Calculations on the recoil ejection of Al from the surface of initially bare NiAl(110), then modified (added Cl: 4.3 per nm²) (kick along the outward normal to the Al atom, which has 6 Al-Ni, 4 Al-Al and 1 Al-Cl bonds to the surface and lies 1.92 Å below the highest atom, 0.92 nm² cell at 0 K, one trajectory after a recoil of 9.264 eV) with r2SCAN molecular dynamics yield an outward normal displacement of Al at t = 62.24 fs of 3.51 Å, an outward normal displacement of Al at t = 75.4 fs of 4.03 Å, an outward normal displacement of Al at t = 89.4 fs of 4.53 Å, an outward normal displacement of Al at t = 104.1 fs of 5.00 Å, an outward normal displacement of Al at t = 121.49 fs of 5.51 Å and an outward normal displacement of Al at t = 141.69 fs of 6.06 Å.